DFT results

With r2SCAN, from the Fermi surface, we obtain for ZrGeSb (space group P4/nmm) a mean plasma frequency of 4.43 eV. Calculations on Cu₆IO₈Y (space group Fm3̄m) with DFT-r2SCAN yield a shear modulus of 57 GPa and a Young's modulus of 153 GPa. Calculations on spinel MgRh2O4 (space group Fd-3m) with DFT-r2SCAN yield a lattice thermal conductivity along a at 300 K by the Boltzmann equation in r2SCAN of 55.92 W/(m K), a lattice thermal conductivity along b at 300 K by the Boltzmann equation in r2SCAN of 55.92 W/(m K), a lattice thermal conductivity along c at 300 K by the Boltzmann equation in r2SCAN of 55.92 W/(m K), a free path beyond which half of the heat is carried at 300 K by the Boltzmann equation in r2SCAN of 206.0 nm, a mean lattice thermal conductivity with one isotope of each element at 300 K by the Boltzmann equation in r2SCAN of 56.21 W/(m K) and a share of the heat-carrying phonons' scattering that is by four-phonon collisions at 300 K by the Boltzmann equation in r2SCAN of 2.7 %. Calculations on Ag2SiS3 (space group P21/c) with DFT-PBEsol yield a share of the positive part of the expansion at 300 K that modes with a negative Grüneisen parameter cancel, by PBEsol of 0.00 %, a lowest thermal expansion in any direction at 300 K by PBEsol of -9.6 10⁻⁶/K and a highest thermal expansion in any direction at 300 K by PBEsol of 40.8 10⁻⁶/K. Calculations on SbSc₃Te₃ (space group Pm3̄m) with r2SCAN+rVV10 yield a bulk modulus of 62 GPa. With DFT-r2SCAN, we obtain for ordered CdSn₀.₅Si₀.₅N₂ (space group Pmn2₁) a lattice thermal conductivity along a at 300 K by the Boltzmann equation in r2SCAN of 23.60 W/(m K), a lattice thermal conductivity along b at 300 K by the Boltzmann equation in r2SCAN of 16.77 W/(m K), a lattice thermal conductivity along c at 300 K by the Boltzmann equation in r2SCAN of 21.21 W/(m K), a free path beyond which half of the heat is carried at 300 K by the Boltzmann equation in r2SCAN of 202.3 nm, a mean lattice thermal conductivity with one isotope of each element at 300 K by the Boltzmann equation in r2SCAN of 21.72 W/(m K) and a share of the heat-carrying phonons' scattering that is by four-phonon collisions at 300 K by the Boltzmann equation in r2SCAN of 5.4 %. Calculations on Ga₃IrY₃ (space group Cmcm) (wavelength: 633, thickness: 10) with DFT-r2SCAN yield a least plasma energy over polarisations of 2.09 eV, a ratio of the second-greatest to the greatest of the three principal plasma energies of 0.69, a reflectance at 633 nm of 53 %, a plasmonic quality −ε1/ε2 at 633 nm of 0.20, a lightness L* of 75 and a redness a* of 2. Calculations on NiS₃Y₄ (space group Pm3̄m) with DFT-r2SCAN yield a volume of 21.4 Å³ per atom. Calculations on AlO₅Ti₂ (space group Cmcm) (NSP calculation) with DFT-r2SCAN yield a calculated band gap of 0.00 eV. Calculations on Er₄SiTe₃ (space group Cmmm) with r2SCAN+rVV10 yield a volume of 27.2 Å³ per atom. With DFT-HSE06, we obtain for In₂Sb₄SnZn (space group I4̄2m) a calculated band gap of 0.41 eV. With DFT-r2SCAN, we obtain for AsGe₂IrNa (space group I4mm) a shear modulus of 22.4 GPa and a Young's modulus of 61.9 GPa.